Simulation summary

Within AM05, CaIn2SrCl6 (R3) is found to have a volume of 32 Å³/atom.
Ru4SiGe (Pmc21) was studied in HSE06, where its density of states within about 0.4 eV of the Fermi level equals 0.530 states/eV per atom.